First-principles data

Mg3Y3LuCo2 (Pm) / AM05 (remark: doubtful: it includes the strain energy of another functional's geometry) / ΔH_mix relative to Mg3Y4Co2 (P2/m) and Mg3Lu4Co2 (P2/m) -0.398 meV/atom